gas-phase dissociative electron attachment e⁻ + AuMe → Au⁻ + CH3; CCSD(T)//ωB97X-D3(BJ) (remark: not checked against measurements); thermochemical threshold at 0 K 0.39 eV
gas-phase dissociative electron attachment e⁻ + GeMe3(SMe) → GeMe3 + SMe⁻; B2GP-PLYP-D3(BJ)//ωB97X-D3(BJ) (remark: not checked against measurements); thermochemical threshold at 0 K 1.67 eV
the gas-phase dissociative ionization e⁻ + MoSF → MoF + S⁺ + 2 e⁻; B2GP-PLYP-D3(BJ)//ωB97X-D3(BJ) (remark: not checked against measurements); thermochemical threshold at 0 K 14.93 eV
gas-phase dissociative electron attachment e⁻ + BH2(NHMe) → BH(NHMe) + H⁻; PBE0-D3(BJ)//ωB97X-D3(BJ) (remark: not checked against measurements); thermochemical threshold at 0 K 3.75 eV